[DFT (r2SCAN)] Ge2 Te5 [C2/m, #12]: Ge-site bond length averaged over the 3 nearest neighbours = 2.741 Å